cubic In₂O₃, yttrium-for-indium substitution (YIn), charge +1, spin 1/2, on the In site with 6 O at a mean 2.19 Å, about C2 symmetry, nucleus: In with 6 O at 2.15 to 2.18 Å, 2.15 Å from the atom with the most spin / r2SCAN on HSE06 geometries / e²Qq/h of ¹¹⁵In -80.5 MHz / Voronoi atomic spin population ρ -0.009 electrons
InGaZnO₄ (P2/m, No. 10), vacancy-vacancy pair (VZn–VO), Ga and Zn ordered in rows, charge +1, spin 1/2, on the O site with 2 Ga and 2 Zn at a mean 1.99 Å, about C1 symmetry, nucleus: In with 6 O at 2.13 to 2.23 Å, 2.22 Å from the atom with the most spin / DD-PBE0 on HSE06 geometries / e²Qq/h of ¹¹⁵In 191 MHz / Voronoi atomic spin population ρ -0.006 electrons